Simulation summary

r2SCAN predicts that Ca2Au4In3 (Cmce) has a Fermi-level density of states g(EF) in the presence of SOC of 0.39 per eV per atom. r2SCAN predicts that Cu2Pd3Fe (P4/mmm) has an electronic DOS at the Fermi energy of 0.41 per eV per atom. r2SCAN+U gives Pu2Ba2O7 (Imma) a magnetic moment per atom of 0.55 μB/atom. r2SCAN predicts that AuAgZr6 (Pm-3) has a ⟨q_Bader⟩(Zr) of 0.70 e, a ⟨q_Bader⟩(Ag) of -1.85 e and a ⟨q_Bader⟩(Au) of -2.37 e. r2SCAN gives Cs2BrClF8 (Immm) a conduction-band effective mass of 16.00 m_0. r2SCAN with spin–orbit coupling predicts that rock-salt KBr (Fm-3m) has a spin-orbit splitting energy Δ0 of the valence band of 0.49 eV, an energy separation of the spin-split valence bands of 0.00 meV, a valence-band spin-splitting constant of 0.00 eV Å, a spin splitting of the conduction band of 0.00 meV and a conduction-band spin-splitting coefficient α of 0.00 eV Å. r2SCAN gives Na3K3N2O8 (Pbcn) an electric field gradient Vzz at N of -0.132 ×10²¹ V/m², a nitrogen electric field gradient (EFG) asymmetry parameter of 0.71, a magnitude of e²qQ/h at the N site of 0.065 MHz and a highest NQR transition frequency for N of 0.061 MHz. HSE06 predicts that NbNd2KO6 (C2/m) (remark: 4f levels left out) has a calculated smallest direct gap of 5.26 eV.